## clean (111) facet of Cu, reaction Ru(tmm)(CO)3 → Ru(tmm)(CO)2* + CO* (Ru(tmm)(CO)3 = tricarbonyl(trimethylenemethane)ruthenium) at a full inhibitor layer of 1,3-dimethylimidazol-2-ylidene (bound by IMe → C5H7N2* + ½ H2; 3.4 per nm²), 1.48 nm² supercell
r²SCAN+rVV10 results
remark: an unconfirmed saddle
TS bond length of the reacting Ru–C pair: 2.96 Å
TS bond length of the reacting C–Cu pair: 3.69 Å

## gaseous WI6, name: tungsten hexaiodide
B2GP-PLYP-D3(BJ)//ωB97X-D3(BJ) results
remark: not checked against measurements; probably a little low, as the bonds to iodine come out too short
negative-ion vertical detachment energy: 3.63 eV

## adsorbed W(CO)6 on the hydroxylated (-111) surface of monoclinic ZrO2, with 4.5 bridging OH groups per nm², adsorbed without dissociation, 0.75/nm²
HSE06-D3//r²SCAN+rVV10 results
remark: not checked against measurements
adsorption energy, negative when adsorption is favourable: -0.85 eV

## MgO, Sn substituting for Mg (SnMg), 1×10²⁰ cm⁻³ of defects in the +2 charge state, neglecting phonon-carrier scattering
r²SCAN + T-matrix and Boltzmann transport results
remark: this method missed its lab check on dopants that give free carriers
phonon thermal conductivity at 300 K with the defect's mass mismatch but unchanged force constants: 43.6 W/m·K

## AbA CaC AcA CaC AbA polytype of 5-layer MoS2, stacking written from the bottom layer up, anion sites capitalized
optB86b-vdW results
remark: not checked against measurements
difference in mean electrostatic potential at the atomic sites (layer 2 minus layer 1, counted from the bottom): 65.0 mV
difference in mean electrostatic potential at the atomic sites (layer 3 minus layer 2, counted from the bottom): -0.1 mV
difference in mean electrostatic potential at the atomic sites (layer 4 minus layer 3, counted from the bottom): 0.1 mV
difference in mean electrostatic potential at the atomic sites (layer 5 minus layer 4, counted from the bottom): -65.0 mV

## dissociative attachment of a free electron to MoBr2(CO)3 (gas phase, products MoBr(CO)3⁻ and Br)
PBE0-D3(BJ)//ωB97X-D3(BJ) results
remark: not checked against measurements; a ground state's spin is unsure
thermochemical reaction threshold ΔE(0 K): -0.90 eV

## reaction RuCp2* → Ru(cyclo[CCHCHCHCH])(Cp)* + H* on Ru(0001) precovered with 7.5 NH per nm², surface cell area 1.59 nm²
RPBE//rev-vdW-DF2 results
remark: the reactant is unbound in this method, so this means little
forward activation barrier from the adsorbed reactant: 1.23 eV

## amorphous InZnO_x (In/Zn = 1/3), O atom (of a hydroxyl; neighbours Zn at 2.12 Å (which has 5 O), Zn at 2.14 Å (4 O), In at 2.25 Å (5 O); H at 0.972 Å; 0.97 Å from the defect) at an O vacancy holding two H (charge +2; as one H on metal and a hydroxyl; the missing O was bonded to 1 In and 3 Zn; nearest metals Zn at 2.0 Å, Zn at 2.3 Å, Zn at 2.4 Å, In at 2.4 Å and Zn at 3.2 Å)
r²SCAN ΔSCF results
remark: a learned potential made the glass; without the cell's charged background, about 0.2 eV higher per unit of positive charge
O 1s core-level shift (CLS) from the mean O binding energy in the pristine film: 1.57 eV

## isolated neutral Zn–Zn diatomic system, lowest state found, head-on (180° c.m. scattering), c.m. energies
scalar-relativistic LDA results
remark: not checked against measurements
internuclear separation at closest approach for E = 1000 eV: 0.554 Å
internuclear separation at closest approach for E = 3000 eV: 0.389 Å

## Si, Ge–H complex (Ge_Si–H_i), defect charge of -1
r²SCAN results
remark: such values missed their lab check; one k-point can split like atoms by about 0.3 eV; the frozen core may make Si's shifts 10 to 20% too large
initial-state chemical shift of the silicon 2p binding energy for one atom 0.5 Å from the centre of the defect, referenced to the perfect lattice: -0.46 eV
mean initial-state Si 2p binding energy shift of 3 atoms at 2.5 Å from the defect centre, relative to the pristine crystal: -0.49 eV
mean initial-state Si 2p binding energy shift of 3 atoms at 3.8 Å from the defect centre, relative to the pristine crystal: -0.29 eV
mean initial-state Si 2p binding energy shift of 3 atoms at 3.9 Å from the defect centre, relative to the pristine crystal: -0.34 eV
mean initial-state Si 2p binding energy shift of 4 atoms at 4.5 Å from the defect centre, relative to the pristine crystal: -0.25 eV
initial-state chemical shift of the silicon 2p binding energy for one atom 6.0 Å from the centre of the defect, referenced to the perfect lattice: -0.31 eV

## an O vacancy in amorphous InGaZnO4 of low density (4.75 g/cm³), 168-atom sample no. 3
r²SCAN results
remark: a learned potential made the glass; not checked against measurements
percolation threshold energy for long-range hopping above the most stable site, charge state +2: 1.59 eV

## amorphous 1:3:6 indium-gallium-zinc oxide, O atom (of a hydroxyl; neighbours Zn at 1.94 Å (which has 3 O), Zn at 2.01 Å (4 O), Zn at 2.15 Å (4 O); H at 0.994 Å; 0.99 Å from the defect) at interstitial H (charge +1; as a hydroxyl; nearest metals Zn at 2.4 Å, Zn at 2.5 Å, Zn at 2.5 Å, Zn at 2.6 Å and Ga at 2.8 Å), 1 eV broadening, energies calibrated against the measured ZnO peak
LAK with a full core hole on r²SCAN geometries results
remark: such values missed their lab check; a learned potential made the glass
O K-edge absorption threshold (taken at a cross-section of 0.25 Mb): 533.80 eV
centroid energy of the O K-edge absorption spectrum between 528 and 548 eV: 539.50 eV
O K-edge NEXAFS peak position (1st of 2): 535.4 eV
O K-edge NEXAFS peak energy (2nd peak out of 2): 539.1 eV

## hexagonal V2GeC in P63/mmc, hexagonal, DFT-r2SCAN optimised crystal structure
LAK results
G/A (ballistic) across (0001): 0.679 ×10¹⁵ S/m²
G/A (ballistic) across (10-10): 0.615 ×10¹⁵ S/m²
G/A (ballistic) across (11-20): 0.607 ×10¹⁵ S/m²
G/A (ballistic) across (10-11): 0.615 ×10¹⁵ S/m²

## amorphous InGaO_x (In/Ga = 1/2), O atom (bonded to 1 In and 2 Ga; to 2 In and 2 Ga without the defect; 3.77 Å from the defect) at an O vacancy holding two H (charge +2; as one H on metal and a hydroxyl; the missing O was bonded to 1 In and 2 Ga; nearest metals Ga at 1.8 Å, In at 2.1 Å, Ga at 2.2 Å, In at 3.3 Å and Ga at 3.6 Å)
LAK on r²SCAN geometries results
remark: such values missed their lab check; a learned potential made the glass; the structure isn't a minimum in HSE06
¹⁷O C_Q: 4.14 MHz

## organosilicate glass (SiCOH) with two methyl groups to three Si (modelled as Si27C18O45H54), reaction Si-O + NH3 → Si-NH2 + H-O of one molecule with one Si-O bond, at one 1.63 Å bond picked for a low product, with the attacked Si bonded to 3 O and 1 C, and the leaving O to 2 Si at an angle of 138° to the bond
PBE0-D3(BJ) on r²SCAN+rVV10 geometries results
remark: the glass is a bond-switching model
calculated Eg (Γ point, unreacted cell without the molecule): 7.97 eV
calculated Eg (supercell, Γ, pre-reaction complex): 7.00 eV
calculated Γ-point band gap of the cell at the transition state: 6.76 eV
calculated HOMO–LUMO gap of the product cell at Γ: 7.28 eV

## reaction SiN(CH3)2* → N(CH3)2* + Si* on Si/Ti-terminated C54-TiSi2(131) (axes a < b < c)
harmonic transition-state theory on optB88-vdW//rev-vdW-DF2 results
remark: the same calculation in rev-vdW-DF2 missed its lab check on barriers
log10 of the rate constant of the forward reaction in s⁻¹ at 200 °C: 10.4
log10 of the rate constant of the forward reaction in s⁻¹ at 300 °C: 10.9
log10 of the rate constant of the forward reaction in s⁻¹ at 400 °C: 11.3
log10 kb (s⁻¹ per site, unit coverages) at 300 °C: 9.5